Computed values

* Sn$_2$Pb$_6$Se$_7$Te (space group Pm, monoclinic), sulfur replacing selenium (SSe) (site 4 of 7), substitution level 1/14: r2SCAN meta-GGA substitution energy 0.06 eV
* ZnO (space group R3m, rhombohedral), (11$\bar{2}$0) surface, 6.4 Å thick film: PET-MAD-S 1.6 (machine-learned potential) surface energy 1.16 J/m2
* KFeCr2O8 (space group C2/m), neutral Fe interstitial, 36-atom cell: r2SCAN meta-GGA (remark: not the ground state; doubtful) net spin moment of the cell 17 μB, largest spin moment on one atom 3.850 μB
* ScSeS (space group P$\bar{1}$, triclinic), (100) surface, 11.2 Å thick film: r2SCAN meta-GGA surface energy 0.69 J/m2
* AlCu$_2$Ba (space group P6$_3$/mmc, hexagonal), (10$\bar{1}$0) surface, 3.7 Å thick film: HSE06 hybrid DFT (remark: doubtful) density of states within about 0.2 eV of the Fermi level 0.720 states/eV per atom
* RuCrTa$_2$ (space group Fm$\bar{3}$m, cubic), manganese replacing ruthenium (MnRu), substitution level 1/8: MACE-MPA-0 (machine-learned potential) substitution energy 0.19 eV
* Sr$_4$GeTeI$_2$ (space group P2/m, monoclinic), antimony replacing germanium (SbGe), substitution level 1/4: HSE06 hybrid DFT calculated widest gap near the Fermi level 0.705 eV, calculated gap between filled and empty levels 0.000 eV
* Sc2Te3 (space group Fddd), (001) surface, 18.2 Å film: HSE06 hybrid DFT surface energy 0.33 J/m2
* Zr$_5$YN$_6$ (space group C2/m, monoclinic), neutral vacancy on the zirconium sublattice (VZr) (site 2 of 3), calculated in a cell of 36 atoms: r2SCAN meta-GGA mean outward shift of the defect site's first shell of neighbours 0.133 Å, largest shift of a host atom 0.149 Å
* wurtzite-stannite HgCu$_2$SiS$_4$: evGW0@r2SCAN calculated widest gap near the Fermi level 1.318 eV, calculated gap between filled and empty levels 1.318 eV
* Co$_3$Fe$_2$Ge (space group P$\bar{3}$m1, trigonal), neutral vacancy on the germanium sublattice (VGe), calculated in a cell of 36 atoms: DFT-LDA (remark: doubtful) density of states within about 0.4 eV of the Fermi level 0.978 states/eV per atom, spin polarisation near the Fermi level -54.99 %, net spin moment of the cell 57.56 μB
* CuO (space group I4/m, tetragonal), neutral hydrogen interstitial defect ($\mathrm{H_{i}}$), calculated in a cell of 32 atoms: r2SCAN-L density of states within about 0.4 eV of the Fermi level 0.538 states/eV per atom
* Pt$_3$YP (space group Pm, monoclinic), neutral yttrium self-interstitial ($\mathrm{Y_{i}}$), relative to the pure elements, supercell of 30 atoms: HSE06 hybrid DFT (remark: doubtful: it includes the strain energy of another functional's geometry) formation energy 0.76 eV
* NbZrCGe (space group P$\bar{3}$m1, trigonal), (11$\bar{2}$0) surface, 8.1 Å thick film: SCAN+rVV10 work function 3.66 eV
* Li2CrF6 (space group P42/mnm), neutral Li vacancy, 36-atom cell: DFT (PBEsol) net spin moment of the cell 7 μB, largest spin moment on one atom 1.671 μB
* In$_4$Mo$_2$Sc (space group I4/mmm, tetragonal): HISS density of states within about 0.4 eV of the Fermi level 0.403 states/eV per atom, shear modulus (Hill average) 64.63 GPa, Young's modulus (Hill average) 166.3 GPa, elastic constant C11 202.1 GPa, elastic constant C12 120.9 GPa, elastic constant C13 64.66 GPa
* W$_5$Si$_3$ (space group C2/c, monoclinic), indium replacing tungsten (InW) (6-fold site), substitution level 1/20: r2SCAN meta-GGA lattice constant a 10.84 Å, lattice constant b 9.634 Å, lattice constant c 4.983 Å, mean distance from the doped site to its 6 nearest neighbours 2.645 Å, change in volume per atom 1.188 %
* ZnCaSrAs$_2$ (space group Cmc2$_1$, orthorhombic): vdW-DF3-opt2 calculated band gap 0.63 eV
* Al$_6$N$_2$P$_3$As (space group Cm, monoclinic): HSE06 hybrid DFT calculated widest gap near the Fermi level 1.357 eV, calculated gap between filled and empty levels 1.357 eV
* AlCu$_2$Ti (space group Fm$\bar{3}$m, cubic), iron replacing titanium (FeTi), substitution level 1/8: DFT-LDA (remark: doubtful: it includes the strain energy of another functional's geometry) substitution energy 1.63 eV
* ZnNi$_6$Mn (space group P$\bar{6}$m2, hexagonal): HSE12s density of states within about 0.4 eV of the Fermi level 0.265 states/eV per atom, spin polarisation near the Fermi level -13.58 %, largest spin moment on one atom 4.222 μB
* CdPb$_2$O$_2$Cl$_2$ (space group C2/m, monoclinic): rVV10 volume 22.1 Å³/atom
* BiBa$_3$AsS$_8$ (space group P3m1, trigonal): r2SCAN meta-GGA mean electron effective mass 0.27 m_e
* AuCuIn2Te4 (space group I-4): optB88-vdW elastic constant C33 54.92 GPa, elastic constant C44 20.01 GPa, Poisson's ratio (Hill average) 0.346